According to GGA-PBE, a neutral Ge vacancy (next to 1 Ge and 3 Sn) in Sn2SiGe3 (P3m1) (24-atom cell) (remark: doubtful) has a mean density of states in a window of roughly ±0.4 eV centred on EF of 0.272 states/eV per atom.
At the WC level, FePt2Ni (C2/m, no. 12) shows a mean density of states in a window of roughly ±0.4 eV centred on EF of 0.893 states/eV per atom, a spin polarization around the Fermi energy of -48.19 % and a largest local spin magnetic moment μ_spin of 3.204 μB.
According to r2SCAN meta-GGA, Cd substituting for Al (3-fold site) in NiAl3 (R-3m) (16.7% Cd) has a mean density of states in a window of roughly ±0.4 eV centred on EF of 0.399 states/eV per atom.
According to r2SCAN meta-GGA, a neutral vacancy on the Ru sublattice in TiTaRu2 (Fm-3m, no. 225) (supercell of 32 atoms) (remark: doubtful) has a mean density of states in a window of roughly ±0.4 eV centred on EF of 0.582 states/eV per atom.
At the GGA-PBE level, Si2GeSn (P3m1, no. 156) shows a mean density of states in a window of roughly ±0.4 eV centred on EF of 0.082 states/eV per atom.
According to rev-vdW-DF2, a neutral vacancy on the W sublattice in NbWSTe3 (P3m1, no. 156) (supercell of 24 atoms) has a mean density of states in a window of roughly ±0.4 eV centred on EF of 0.819 states/eV per atom.
According to PBE+D3(BJ), Ga3AlN3P (P3m1) has a mean density of states in a window of roughly ±0.4 eV centred on EF of 0.064 states/eV per atom.
At the GGA-PBE level, In on the Zn site in TiPdZn2 (P4/mmm, no. 123) (25% In-doped) shows a mean density of states in a window of roughly ±0.4 eV centred on EF of 0.733 states/eV per atom.
According to GGA-PBEsol, Ga substituting for Si (11-fold site) in Ni7Si4 (P-6m2) (25% Ga) (remark: doubtful: the average over energy may be far from the value at the Fermi level itself, and can even change the other way) has a mean density of states in a window of roughly ±0.4 eV centred on EF of 0.499 states/eV per atom.
At the GGA-PBEsol level, Fe substituting for Pd in PdCd3 (Pm-3m) (1 in 8) shows a mean density of states in a window of roughly ±0.4 eV centred on EF of 0.376 states/eV per atom, a spin polarization around the Fermi energy of -14.72 % and a largest local spin magnetic moment μ_spin of 2.581 μB.
According to GGA-PBEsol, WMo2CrN4 (P3m1, no. 156) (remark: doubtful) has a mean density of states in a window of roughly ±0.4 eV centred on EF of 0.548 states/eV per atom.
At the LDA (VWN) level, K2Hg7 (P-3m1, no. 164) shows a mean density of states in a window of roughly ±0.4 eV centred on EF of 0.349 states/eV per atom.
According to optB86b-vdW, Al on the Ge site (site 5 of 5) in Sn3Ge5CSi3 (P3m1, no. 156) (6.67% Al-doped) has a mean density of states in a window of roughly ±0.4 eV centred on EF of 0.105 states/eV per atom.
At the r2SCAN meta-GGA level, Ga on the Sn site (next to 2 C) in Sn2Si2CGe3 (Pmm2, no. 25) (25% Ga-doped) shows a mean density of states in a window of roughly ±0.4 eV centred on EF of 0.139 states/eV per atom.
At the PBE+D3(BJ) level, Nb2S2SeTe (P3m1, no. 156) (remark: doubtful) shows a mean density of states in a window of roughly ±0.4 eV centred on EF of 0.799 states/eV per atom.
According to GGA-PBEsol, Hf2ZrC3 (P2/m) has a mean density of states in a window of roughly ±0.4 eV centred on EF of 0.146 states/eV per atom.